At the DFT (LDA) level, CdSn2As2 in R-3m shows a formation enthalpy of 0.0 eV atom⁻¹.

According to r2SCAN+D3(BJ)-ATM, In2Al in I4/mcm has a formation enthalpy of 0.1 eV atom⁻¹.

According to TM, Zr2PtPd in Cmmm (remark: doubtful: it includes the strain energy of another functional's geometry) has a formation enthalpy of -0.7 eV atom⁻¹.

At the hybrid DFT (HSE06) level, Sr2Lu2Cu2Se3S3 in Cm shows a formation enthalpy of -1.8 eV atom⁻¹.

According to DFT-PBEsol, TaMoAs2 in Imm2 has a formation enthalpy of -0.4 eV atom⁻¹.

According to SevenNet-l3i5 (machine-learned potential), BaPdInSn2 in I4mm has a formation enthalpy of -0.6 eV atom⁻¹.

At the DFT (LDA) level, Zn2Cd3SeS4 in Cm shows a formation enthalpy of -0.7 eV atom⁻¹.

At the r2SCAN+rVV10+SOC level, hafnium nitride chloride in R-3m (remark: doubtful: it relaxed to a cell whose proportions differ from the given one's by over 8%) shows a formation enthalpy of -2.2 eV atom⁻¹.

According to r2SCAN+rVV10, PbSi2Ge3 in Imm2 has a formation enthalpy of 0.1 eV atom⁻¹.

According to DFT-PBEsol, B2NP in Pmc21 has a formation enthalpy of -0.5 eV atom⁻¹.

At the hybrid DFT (HSE06) level, LaCuGa2Al in I-4m2 shows a formation enthalpy of -0.6 eV atom⁻¹.

At the DFT-PBEsol level, Ni3PdIn4 in Im-3m shows a formation enthalpy of -0.2 eV atom⁻¹.

According to MS-PBEl, ScZnIn in F-43m has a formation enthalpy of -0.4 eV atom⁻¹.

According to DFT (r2SCAN), TiNiSi4 in P4/mmm has a formation enthalpy of -0.4 eV atom⁻¹.

According to DFT-PBEsol, Ba6PtAg in Amm2 has a formation enthalpy of -0.3 eV atom⁻¹.

According to PET-OMAD-S (machine-learned potential), HfTi3Rh4As4 in P-43m has a formation enthalpy of -0.9 eV atom⁻¹.